Computed values

reaction MoH2Cp2* → MoH2(Cp)* + (Cp)* on Mo(110) precovered with 11.4 O per nm², surface cell area 1.75 nm² | harmonic transition-state theory on rev-vdW-DF2 (remark: this method missed its lab check on clean surfaces' barriers; the layer has a lower arrangement that the search missed; the barrier may be far too high, as the path may not begin at the reactant's lowest pose; may be too fast, as any rise to the separated fragments isn't counted) | log10(k$_f$/s⁻¹) at 200 °C: -6.4 | log10(k$_f$/s⁻¹) at 300 °C: -2.9 | log10(k$_f$/s⁻¹) at 400 °C: -0.4 | base-10 logarithm of the reaction probability per incident gas molecule at 300 °C, if not blocked by the layer: -4.9
CH$_2$C(C)CH$_2$* + O* → CH$_2$C(C)CH* + OH* on Ru(0001) | harmonic transition-state theory on optB88-vdW//rev-vdW-DF2 (remark: the same calculation in rev-vdW-DF2 missed its lab check on barriers) | 200 °C forward rate constant per site at unit coverages, log10(k/s⁻¹): -4.2 | 300 °C forward rate constant per site at unit coverages, log10(k/s⁻¹): -1.2 | 400 °C forward rate constant per site at unit coverages, log10(k/s⁻¹): 1.0 | log10 of the site-normalized backward rate constant in s⁻¹ at unit coverages, 300 °C: 5.9
splitting of chemisorbed CH$_2$CC into adsorbed CHCC and a hydrogen adatom on Al-terminated Al$_3$Ta(110) | harmonic transition-state theory on optB88-vdW//rev-vdW-DF2 (remark: the same calculation in rev-vdW-DF2 missed its lab check on barriers) | log10(k$_f$/s⁻¹) at 200 °C: 1.7 | log10(k$_f$/s⁻¹) at 300 °C: 3.7 | log10(k$_f$/s⁻¹) at 400 °C: 5.1 | log10 of the site-normalized backward rate constant in s⁻¹ at unit coverages, 300 °C: 1.9
the reaction MoO2Br* → MoO2* + Br* on Mo/N-terminated β-Mo2N(001) | harmonic transition-state theory on r2SCAN+rVV10//rev-vdW-DF2 (remark: the same calculation in rev-vdW-DF2 missed its lab check on barriers; the barrier may be too low, as DFT didn't follow the whole path) | log10(k$_f$/s⁻¹) at 200 °C: 5.9 | log10(k$_f$/s⁻¹) at 300 °C: 7.1 | log10(k$_f$/s⁻¹) at 400 °C: 7.9 | log10 of the site-normalized backward rate constant in s⁻¹ at unit coverages, 300 °C: 1.4
reaction Rh(CH2CHCH2)3* + O* → Rh(CH2CHCH2)2* + CH2CHCH2O* on Rh(111) precovered with 5.7 CO per nm², surface cell area 1.57 nm² | harmonic transition-state theory on rev-vdW-DF2 (remark: this method missed its lab check on clean surfaces' barriers; the barrier may be too low, as DFT didn't follow the whole path; DFT didn't follow the whole path) | 200 °C forward rate constant per site at unit coverages, log10(k/s⁻¹): -2.9 | 300 °C forward rate constant per site at unit coverages, log10(k/s⁻¹): -0.1 | 400 °C forward rate constant per site at unit coverages, log10(k/s⁻¹): 1.9 | log10 of the site-normalized backward rate constant in s⁻¹ at unit coverages, 300 °C: -12.2
cyclo[CCHCHCHCHCH]* → cyclo[CCHCHCCHCH]* + H* on W(110) | harmonic transition-state theory on r2SCAN+rVV10//rev-vdW-DF2 (remark: the same calculation in rev-vdW-DF2 missed its lab check on barriers) | log10(k$_f$/s⁻¹) at 200 °C: 5.2 | log10(k$_f$/s⁻¹) at 300 °C: 6.6 | log10(k$_f$/s⁻¹) at 400 °C: 7.5 | log10 of the site-normalized backward rate constant in s⁻¹ at unit coverages, 300 °C: 3.3
dissociation of adsorbed H$_2$O into OH* and H* on Si-terminated t-WSi$_2$(112) (tetragonal) | harmonic transition-state theory on rev-vdW-DF2 (remark: this method missed its lab check on barriers) | log10(k$_f$/s⁻¹) at 200 °C: 9.5 | log10(k$_f$/s⁻¹) at 300 °C: 9.9 | log10(k$_f$/s⁻¹) at 400 °C: 10.2 | log10 of the site-normalized backward rate constant in s⁻¹ at unit coverages, 300 °C: -3.5 | base-10 logarithm of the reactive sticking coefficient at 300 °C: -1.8
the reaction CH2OH* → HCHO* + H* on Si-terminated tetragonal MoSi2(112) | harmonic transition-state theory on RPBE//rev-vdW-DF2 | log10(k$_f$/s⁻¹) at 200 °C: -0.1 | log10(k$_f$/s⁻¹) at 300 °C: 2.0 | log10(k$_f$/s⁻¹) at 400 °C: 3.4 | log10 of the site-normalized backward rate constant in s⁻¹ at unit coverages, 300 °C: -1.5
dissociation of adsorbed cyclo[CCHCHCHCH] into cyclo[CCCHCHCH]* and H* on Al/Sc-terminated Al$_3$Sc(111) | harmonic transition-state theory on RPBE//rev-vdW-DF2 | log10(k$_f$/s⁻¹) at 200 °C: -0.2 | log10(k$_f$/s⁻¹) at 300 °C: 2.1 | log10(k$_f$/s⁻¹) at 400 °C: 3.8 | log10 of the site-normalized backward rate constant in s⁻¹ at unit coverages, 300 °C: 1.7
SiBr$_3$I_ad → SiBr$_2$I_ad + Br_ad on TiSi$_2$(021) (C49 phase, Si termination, axes b > c > a) | harmonic transition-state theory on optB88-vdW//rev-vdW-DF2 (remark: the same calculation in rev-vdW-DF2 missed its lab check on barriers) | log10(k$_f$/s⁻¹) at 200 °C: 10.2 | log10(k$_f$/s⁻¹) at 300 °C: 10.6 | log10(k$_f$/s⁻¹) at 400 °C: 10.9 | base-10 logarithm of the reactive sticking coefficient at 300 °C: -0.6
reaction Ta(N(CH3)2)* → Ta* + N(CH3)2* on N-terminated ε-TaN(10-11) | harmonic transition-state theory on rev-vdW-DF2 (remark: this method missed its lab check on barriers) | log10(k$_f$/s⁻¹) at 200 °C: 1.0 | log10(k$_f$/s⁻¹) at 300 °C: 2.9 | log10(k$_f$/s⁻¹) at 400 °C: 4.2 | log10 of the site-normalized backward rate constant in s⁻¹ at unit coverages, 300 °C: 7.1
reaction iPr-amd* → CH3CH(CH2)NC(CH3)NCH(CH3)CH3* + H* on Al/Ni-terminated NiAl(110), iPr-amd: N,N'-diisopropylacetamidinate | harmonic transition-state theory on RPBE//rev-vdW-DF2 | log10(k$_f$/s⁻¹) at 200 °C: -1.0 | log10(k$_f$/s⁻¹) at 300 °C: 1.3 | log10(k$_f$/s⁻¹) at 400 °C: 3.0 | log10 of the site-normalized backward rate constant in s⁻¹ at unit coverages, 300 °C: 6.3
reaction SiN(C(CH3)(NCH3))(CH3)* → Me-amd* + Si* on Si-terminated IrSi(011) (axes b < a < c), Me-amd: N,N'-dimethylacetamidinate | harmonic transition-state theory on rev-vdW-DF2 (remark: this method missed its lab check on barriers) | log10(k$_f$/s⁻¹) at 200 °C: 3.2 | log10(k$_f$/s⁻¹) at 300 °C: 4.9 | log10(k$_f$/s⁻¹) at 400 °C: 6.2 | log10 of the site-normalized backward rate constant in s⁻¹ at unit coverages, 300 °C: 7.6
the reaction Ir(cyclo[CCH2CH2CHCHCH2CH2CH])(MeCp)* → Ir(MeCp)* + cyclo[CCH2CH2CHCHCH2CH2CH]* on Ir(211) | harmonic transition-state theory on optB88-vdW//rev-vdW-DF2 (remark: the same calculation in rev-vdW-DF2 missed its lab check on barriers) | log10(k$_f$/s⁻¹) at 200 °C: 12.3 | log10(k$_f$/s⁻¹) at 300 °C: 12.3 | log10(k$_f$/s⁻¹) at 400 °C: 12.4 | log10 of the site-normalized backward rate constant in s⁻¹ at unit coverages, 300 °C: 7.7
the reaction Ru(CH3C(O)CC(CH3)O)(acac)* → Ru(acac)* + CH3C(O)CC(CH3)O* on Ru/Si-terminated CsCl-type RuSi(110), acac: acetylacetonate | harmonic transition-state theory on RPBE//rev-vdW-DF2 (remark: the saddle has no imaginary mode on a rigid slab) | log10(k$_f$/s⁻¹) at 200 °C: 5.2 | log10(k$_f$/s⁻¹) at 300 °C: 6.7 | log10(k$_f$/s⁻¹) at 400 °C: 7.8 | log10 of the site-normalized backward rate constant in s⁻¹ at unit coverages, 300 °C: -6.7
elementary step SiF$_3$I* → SiF$_3$* + I* at the Ni/Si-terminated (111) surface of NiSi | harmonic transition-state theory on r2SCAN+rVV10//rev-vdW-DF2 (remark: the same calculation in rev-vdW-DF2 missed its lab check on barriers) | log10(k$_f$/s⁻¹) at 200 °C: 8.6 | log10(k$_f$/s⁻¹) at 300 °C: 9.2 | log10(k$_f$/s⁻¹) at 400 °C: 9.7 | log10 of the site-normalized backward rate constant in s⁻¹ at unit coverages, 300 °C: -5.4 | base-10 logarithm of the reactive sticking coefficient at 300 °C: -3.5
dissociation of cyclic CH(SiH)CHCHCHCH* into (Cp)* + SiH* on Co/Si-terminated CoSi(100) | harmonic transition-state theory on rev-vdW-DF2 (remark: this method missed its lab check on barriers) | log10(k$_f$/s⁻¹) at 200 °C: 5.7 | log10(k$_f$/s⁻¹) at 300 °C: 7.2 | log10(k$_f$/s⁻¹) at 400 °C: 8.3 | log10 of the site-normalized backward rate constant in s⁻¹ at unit coverages, 300 °C: 8.6